Simulation summary

r2SCAN meta-GGA run on lithium scandium niobium carbide (Li4Sc2Nb2C3) (P-3m1, trigonal) finished: net magnetic moment μ = 0.06 μB per atom
r2SCAN+rVV10 run on Bi4MnTe4 (R-3m) finished: net magnetic moment μ = 0.00 μB per atom
r2SCAN+rVV10 run on RbMn2CuAs2 (I4/mmm) finished: net magnetic moment μ = 0.00 μB per atom
r2SCAN+U run on CaNi2O4 (Imma) finished: net magnetic moment μ = 0.00 μB per atom
DFT (PBE) run on tantalum aluminum boride (Ta5Al3B) (P63/mcm, hexagonal) finished: net magnetic moment μ = 0.00 μB per atom
r2SCAN+rVV10 run on calcium lead uranium oxide (CaPb2UO6) (P21/c, monoclinic) finished: net magnetic moment μ = 0.00 μB per atom
DFT (PBE) run on Ru-Nb-Sn compound Ru2NbSn (Fm-3m, cubic) finished: net magnetic moment μ = 0.14 μB per atom
r2SCAN meta-GGA run on VMoReB6 (P3m1) finished: net magnetic moment μ = 0.00 μB per atom